Q: What does MACE-MPA-0 (machine-learned potential) give for orthorhombic Na2AuCoO4 in No. 38 (remark: not the ground state; without LO-TO splitting)?
A: The maximum zone-center phonon frequency (no LO-TO splitting) is 590 cm-1.

Task: estimate the r²SCAN result for neutral Rh on the Nb site in cubic Nb6WRh in No. 200 (32 atoms per supercell).
Answer: near-Fermi-level density of states (DOS, window half-width ≈ 0.4 eV) 0.910 states/eV per atom

Task: estimate the r²SCAN result for monoclinic Pd5Sn2 in No. 15.
Answer: near-Fermi-level density of states (DOS, window half-width ≈ 0.4 eV) 0.356 states/eV per atom

Task: estimate the LDA result for a neutral vacancy on the Mo sublattice (site 3 of 4) in trigonal Mo4SSe5Te2 in No. 156 (36 atoms per supercell) (remark: doubtful).
Answer: net spin magnetization integrated over the cell 0.400 Bohr magnetons and largest on-site spin moment 0.062 Bohr magnetons

Q: What does r²SCAN give for Ge2SnTe4 in C2/m?
A: The cell volume per atom is 30.4 Å³ per atom.

Q: What does HSE give for ZrIrGa2 in Cmcm?
A: The near-Fermi-level density of states (DOS, window half-width ≈ 0.4 eV) is 0.353 states/eV per atom.

Q: What does BEEF-vdW give for a neutral In vacancy in Y6In2O in Fm-3m (36-atom cell)?
A: The near-Fermi-level density of states (DOS, window half-width ≈ 0.4 eV) is 0.984 states/eV per atom.

Task: estimate the r²SCAN result for the (100) surface plane of tetragonal CaPd2In7 in No. 139 (4.6 Å thick).
Answer: vacuum work function 3.92 eV

Task: estimate the WC result for monoclinic Bi2YInO6 in No. 7 (remark: doubtful: it includes the strain energy of another functional's geometry).
Answer: ΔEf -1.92 eV atom⁻¹

Q: What does GGA-PBEsol give for the (010) surface plane of orthorhombic Co4Ni in No. 71 (3.5 Å thick)?
A: The E_surf is 2.88 J m⁻².

Task: estimate the rev-vdW-DF2 result for a sheet of NiO2 in P63mc (1 layer).
Answer: VBM depth below vacuum 8.60 eV

Q: What does N12 give for ZrPdGe in Cmc21?
A: The near-Fermi-level density of states (DOS, window half-width ≈ 0.4 eV) is 0.300 states/eV per atom.